Calculated properties

CrNbF$_6$ (#2)
functional: r2SCAN+U shifted to the HSE06 gap
long-wavelength limit of the optical refractive index n$_∞$: 1.64
ε$_∞$: 2.70
index of refraction at 589 nm: 1.75
long-wavelength birefringence: 0.185
birefringence Δn at 589 nm: 0.357
threshold energy for direct absorption of 1 per micrometer: 2.56 eV